Computed values

We ran r2SCAN meta-GGA on orthorhombic NiSbO₂ (010) (space group #20) (film 8.4 angstroms in thickness) (remark: doubtful) and found that its work function is 4.2 eV. We ran DFT (PBEsol) on orthorhombic Pd₄Ge (100) (space group #65) (film 8.0 angstroms in thickness) and found that its work function is 4.7 eV. When tetragonal La₅RuTe₄ (001) (space group #87) (film 9.6 angstroms in thickness) is calculated with DFT (PBEsol), the work function is 3.3 eV. When a (100) surface slab of V₂MoAu (thickness: approx. 9 Å, indexing: ordered cell, substitution: Pt for outermost Au) is calculated with DFT (PBEsol), the work function is 4.1 eV. We ran r2SCAN meta-GGA on monoclinic Pd₃Au₂AgSn₆ (100) (space group #12) (film 19.8 angstroms in thickness) and found that its work function is 4.5 eV. We ran DFT (PBEsol) on a (110) surface slab of Mn₄FePtNi₄ (thickness: approx. 9 Å, indexing: ordered cell, substitution: Co for outermost Mn) and found that its work function is 4.5 eV. We ran HSE06 hybrid DFT on a (10-11) surface slab of Ir₃Sn₄ (about 7 Å thick, with silicon in place of the outermost tin) and found that its work function is 5.1 eV. When orthorhombic Cs₂AgCl (001) (space group #63) (film 14.6 angstroms in thickness) is calculated with AM05, the work function is 1.2 eV. When tetragonal Ta₅Mo₃ (110) (space group #123) (film 9.1 angstroms in thickness) is calculated with DFT (PBEsol), the work function is 4.7 eV. We ran r2SCAN meta-GGA on L21-TiNi₂Al (110) (film 8.2 angstroms in thickness) and found that its work function is 4.3 eV. When a nanosheet of monoclinic TaMoS₃Te (space group #10) (3-layer-thick film) is calculated with MS0 (remark: doubtful), the work function is 5.0 eV. We ran AM05 on monoclinic ScNiAl₄ (110) (space group #11) (film 7.6 angstroms in thickness) and found that its work function is 3.7 eV. When orthorhombic Au₂Ag₃ (001) (space group #71) (film 7.2 angstroms in thickness) is calculated with v2-sregTM, the work function is 4.2 eV. We ran DFT (PBEsol) on tetragonal UNiSb₂ (100) (space group #129) (film 8.6 angstroms in thickness) and found that its work function is 4.0 eV. When the (10-10) surface of ZrOsAs (space group P-62m) (22.7 Å film) is calculated with GAM, the work function is 3.6 eV. When a (100) film of Mg4PdAl (about 10 Å thick, with Cd for the outermost Mg) is calculated with DFT (PBEsol), the work function is 4.2 eV.